{"compound": "ordered Si0.5Sn0.5", "space_group": "P6_3mc", "system": "under biaxial strain of -0.5% in the (0001) plane", "method": "HSE06", "strain normal to the (0001) plane [%]": 0.202}
{"compound": "ordered Cd0.2Zn0.8O", "space_group": "R3m", "system": "under biaxial strain of +3% in the (0001) plane", "method": "HSE06", "strain normal to the (0001) plane [%]": -2.446}
{"compound": "In3Te4", "space_group": "R-3m", "system": "+0.5% biaxial strain in the (0001) plane", "method": "rVV10", "strain normal to the (0001) plane [%]": -0.637}
{"compound": "KNa2LaI6", "space_group": "R3", "system": "+1.5% biaxial strain in the (0001) plane", "method": "r2SCAN", "strain normal to the (0001) plane [%]": -1.547}
{"compound": "Sn3S2Se4", "space_group": "P-3m1", "system": "under biaxial strain of +3% in the (0001) plane", "method": "HSE06+D3", "strain normal to the (0001) plane [%]": -2.666}
{"compound": "Zr4Si2CN", "space_group": "P-3m1", "system": "under biaxial strain of -0.75% in the (0001) plane", "method": "r2SCAN", "strain normal to the (0001) plane [%]": 0.648}
{"compound": "Pb4SnS4Se", "space_group": "R-3m", "system": "+1% biaxial strain in the (0001) plane", "method": "r2SCAN", "strain normal to the (0001) plane [%]": -1.034}
{"compound": "ZrMgN2", "space_group": "R-3m", "system": "under biaxial strain of -3% in the (0001) plane", "method": "r2SCAN", "strain normal to the (0001) plane [%]": 1.136}
{"compound": "Re2NiO8", "space_group": "P-3m1", "system": "under biaxial strain of +2% in the (0001) plane", "method": "r2SCAN+rVV10", "strain normal to the (0001) plane [%]": -4.389}
{"compound": "LiSc2TaO6", "space_group": "R3", "system": "+1.5% biaxial strain in the (0001) plane", "method": "HSE06", "strain normal to the (0001) plane [%]": -0.857}
{"compound": "ZnMg5O6", "space_group": "R32", "system": "under biaxial strain of +0.5% in the (0001) plane", "method": "r2SCAN", "strain normal to the (0001) plane [%]": -0.352}
{"compound": "Sc2MgGeO6", "space_group": "P-3m1", "system": "under biaxial strain of +1.6% in the (0001) plane", "method": "r2SCAN", "strain normal to the (0001) plane [%]": -2.953}
{"compound": "ordered PtS0.6SeTe0.4", "space_group": "P3m1", "system": "under biaxial strain of -2% in the (0001) plane", "method": "r2SCAN+D3(BJ)", "strain normal to the (0001) plane [%]": 4.042}
{"compound": "MgCaTe2", "space_group": "R-3m", "system": "under biaxial strain of -1.2% in the (0001) plane", "method": "r2SCAN", "strain normal to the (0001) plane [%]": 0.816}
{"compound": "ScI3", "space_group": "R-3", "system": "+3% biaxial strain in the (0001) plane", "method": "r2SCAN+D3(BJ)", "strain normal to the (0001) plane [%]": -1.014}
{"compound": "SrKCO3F", "space_group": "P-6m2", "system": "under biaxial strain of -1% in the (0001) plane", "method": "r2SCAN", "strain normal to the (0001) plane [%]": 0.349}